According to GGA-PBEsol, SrPbSe2 [P4/mmm, No. 123] has an elastic Debye temperature of 220.9 K.

At the MACE-MPA-0 (machine-learned potential) level, LaYSn2 [Pm, No. 6] shows an elastic Debye temperature of 224.0 K.

At the GGA-PBEsol level, Ca2Pd6Ga [C2/m, No. 12] shows an elastic Debye temperature of 273.3 K.

At the GGA-PBEsol level, NbPtPd4 [Cmmm] shows an elastic Debye temperature of 352.2 K.

At the r²SCAN level, Al2PAs [I-42d, No. 122] shows an elastic Debye temperature of 472.7 K.

At the GGA-PBEsol level, ScHfCuGa [F-43m, No. 216] shows an elastic Debye temperature of 294.4 K.

At the GGA-PBEsol level, Ag2Te2S [C2/m] shows an elastic Debye temperature of 135.7 K.

According to r²SCAN, Tl3SbAs2Te6 [C2/m] has an elastic Debye temperature of 176.4 K.

At the GGA-PBEsol level, WNi2Cu [P4/mmm, No. 123] shows an elastic Debye temperature of 397.9 K.

According to GGA-PBEsol, Zr2Ta2WC5 [C2/m, No. 12] has an elastic Debye temperature of 621.8 K.

According to GGA-PBEsol, ZrTiAs2Te2 [Imm2, No. 44] has an elastic Debye temperature of 370.8 K.

According to PET-OMat-S+D3(BJ) (machine-learned potential), HfPdGe [Pnma, No. 62] has an elastic Debye temperature of 330.9 K.